DFT results

1. HI(ads) → H(ads) + I(ads) on NiSi<sub>2</sub>(111) (Si termination) with 6.9 I nm⁻² preadsorbed, 1.15 nm² cell: rev-vdW-DF2 (remark: this method missed its lab check on clean surfaces' barriers; the clean surface's value is doubtful) energy of the transition state less that on the clean surface, both relative to the gas 0.29 eV
2. reaction chd* → cyclo[CH2CHCHCHCHCH]* + H* on Rh(111) precovered with 1.9 (Cp) per nm², 1.57 nm² cell, chd: 1,3-cyclohexadiene: r2SCAN+rVV10//rev-vdW-DF2 (remark: the same calculation in rev-vdW-DF2 missed its lab check on clean surfaces' barriers; the slab's lower magnetic state isn't used; the clean surface's cell may differ in width; the clean surface's value is doubtful) energy of the transition state less that on the clean surface, both relative to the gas 0.30 eV